## a regular Si atom (as a self-trapping site) near the interface of HfO2/SiO2 on Si(001) (model 2), 2.3 Å into the amorphous SiO2 from interface 3, the second interface of SiO2 with HfO2, at a site bonded to 4 O
HSE06 results
remark: one site in one model; shallow levels aren't counted
q for all E$_F$ within the Si band gap: 0.00 e

## interstitial O near the interface of SiO2 on Si(001) (model 2), 0.1 Å into the Si from interface 1, bonded to 2 Si at charge 0
TASK results
remark: one site in one model; shallow levels aren't counted
q for all E$_F$ within the Si band gap: 0.00 e

## Si on Hf's site near the interface of HfO2 on Si(001), Si(001)/a-HfO$_2$, lower interface (#2), 2.4 Å into the HfO$_2$, bonded to 7 O
HSE06 results
remark: one site in one model; shallow levels aren't counted
q for all E$_F$ within the Si band gap: 0.00 e